First-principles data

Calculations on CO2/H/Si0.5Ge0.5(100)-(2×1) with 1 ML H, i.e. one H per surface dimer atom (associative (non-dissociative) adsorption at 0.82 nm⁻²) with r²SCAN+rVV10 (remark: one random arrangement of the alloy) yield a shortest nonbonded distance from adsorbate O to surface Ge of 3.50 Å and a largest change in C-O bond length on adsorption of 0.002 Å.